SCAN+rVV10 gives Ga$_2$InY$_3$La$_3$Ge$_3$ in C2, #5 (remark: doubtful: it includes the strain energy of another functional's geometry) a formation energy from the elements of -0.84 eV/atom. PBEsol predicts that BiAgCd in P6$_3$mc, #186 has a near-Fermi-level density of states (DOS, window half-width ≈ 0.2 eV) of 0.387 states/eV per atom. rSCAN predicts that LiNaTe in F$\bar{4}$3m, #216 has a computed band-gap energy of 2.98 eV. PBEsol gives B$_4$AlPSb$_4$ in R3m, #160 a near-Fermi-level density of states (DOS, window half-width ≈ 0.2 eV) of 0.192 states/eV per atom. PET-MAD-S 1.6 (machine-learned potential) gives Ti$_2$RuHfN$_2$ in Pm, #6 a cell volume per atom of 12.5 Å³ per atom. MACE-MPA-0 (machine-learned potential) predicts that Zn$_4$Rh$_2$La in I4/mmm, #139 has a bulk elastic modulus of 105 GPa. vdW-DF2 gives Ti$_2$LaBaO$_5$ in P4/mmm, #123 a near-Fermi-level density of states (DOS, window half-width ≈ 0.2 eV) of 0.394 states/eV per atom. r2SCAN predicts that Sr2MgCrO6 in I4/m has a wavenumber of the lowest-lying optical phonon at the Brillouin zone centre (negative if imaginary) of 18.04 cm⁻¹. HSE06 predicts that Rh$_2$MgBaN$_2$ in P4/mmm, #123 (on the lattice of CaMgRh2N2) has a near-Fermi-level density of states (DOS, window half-width ≈ 0.2 eV) of 0.390 states/eV per atom. PBEsol gives Cu$_2$Ag$_2$Li in Cmcm, #63 a near-Fermi-level density of states (DOS, window half-width ≈ 0.4 eV) of 0.268 states/eV per atom, a Voigt–Reuss–Hill shear modulus of 36.82 GPa, an isotropic Young's modulus in the Voigt–Reuss–Hill (VRH) scheme of 98.54 GPa, a highest phonon frequency at q = 0 for the cell used in the calculation of 362.6 cm⁻¹, a Poisson's ratio (Voigt–Reuss–Hill average) of 0.338 and a v$_L$ (polycrystal) of 4.239 km/s. r2SCAN+SOC gives PdNb in Pmma, #51 a near-Fermi-level density of states (DOS, window half-width ≈ 0.2 eV) of 0.939 states/eV per atom and an average band velocity magnitude at E$_F$ of 3.804 10⁵ m/s. GW (G₀W₀@r2SCAN) predicts that AuAgSe in P2$_1$/m, #11 has a computed band-gap energy of 1.32 eV. r2SCAN+D3(BJ)-ATM gives TaLa$_2$NaO$_6$ in R3, #146 (remark: doubtful) a conduction-band effective mass of 3.05 m_e. HSE06 predicts that CuLuO$_2$ in R$\bar{3}$m, #166 has a formation energy from the elements of -2.53 eV/atom. r2SCAN predicts that GaAl3P3Sb in Cm has an orientationally averaged effective hole mass (harmonic average) of 0.333 m_e. r2SCAN predicts that AgPt$_2$ in P$\bar{3}$m1, #164 has a near-Fermi-level density of states (DOS, window half-width ≈ 0.2 eV) of 0.928 states/eV per atom, an average band velocity magnitude at E$_F$ of 4.903 10⁵ m/s, an orientationally averaged unscreened plasma frequency of 7.208 eV, an ab-plane unscreened plasma frequency of 7.903 eV, a c-axis Drude plasma frequency of 5.563 eV and a product of resistivity and electron mean free path, averaged over directions of 6.416 10⁻¹⁶ Ω m². SevenNet-0 (machine-learned potential) gives Sr3CaN2Br2 in R-3m (remark: without LO-TO splitting) a top zone-centre optical mode of 335 cm⁻¹. PBEsol predicts that CaGe$_4$O$_9$ in C2, #5 (-1% biaxial strain in the (010) plane) has a cell volume per atom of 12.0 Å³ per atom. LDA predicts that MgCdSnS3 in P3m1 (+1% biaxial strain in the (11-20) plane, other dimensions held) has a computed E$_g$^dir of 1.045 eV. PET-OMat-S (machine-learned potential) gives CaAl2O4 in P21/m (+2.4% uniaxial strain along [100]) an energy difference ΔE with respect to the unstrained lattice of 6.673 meV per atom and a uniaxial tensile stress (negative in compression) of 8.236 GPa. HSE06 predicts that TiW$_4$Ta$_2$ in R$\bar{3}$m, #166 (remark: doubtful: it includes the strain energy of another functional's geometry) has a formation energy from the elements of -0.02 eV/atom. LDA predicts that Mg2Pd3Sb in P-3m1 has a near-Fermi-level density of states (DOS, window half-width ≈ 0.2 eV) of 0.373 states/eV per atom. r2SCAN predicts that Mg2Rh3In in Cmmm (-0.75% uniaxial strain along [100]) has a wavenumber of the lowest-lying optical phonon at the Brillouin zone centre (negative if imaginary) of 86.70 cm⁻¹. PBEsol predicts that Zn$_3$BeTe$_4$ in R3m, #160 (remark: without LO-TO splitting) has a top zone-centre optical mode of 467 cm⁻¹.